Computed values

r2SCAN+rVV10 predicts that an O atom (in C7H11HfO2; bonded to C and Hf; accepting an H bond from O) of the adsorbed product of the step O-Hf(MeCp)2(OMe)* + H2O → O-Hf(MeCp)(OH)(OMe)* + MeCpH (earlier: Hf(MeCp)2Me(OMe) binds at O-H and loses Me as CH4) on α-cristobalite SiO$_2$(101) with 4.9 Q³ silanols/nm² (coverage 0.61 per nm²) (remark: the product may have lower forms) has an O–C bond length of 1.41 angstrom, an O–Hf bond length of 1.94 angstrom, a H···acceptor distance of the hydrogen bond accepted from O of 1.87 angstrom and a height z (z = 0 at the top heavy atom of the adsorbate-free surface) of 1.6 angstrom.